DFT results

formula  symmetry  functional  mean Ti–neighbor distance (15 nearest neighbors) [Å]
ordered Zr₁.₅Ti₀.₅Ge  No. 42  r²SCAN  3.196
intermetallic HfTi₂Cu₃Ga₃  No. 38  r²SCAN  2.951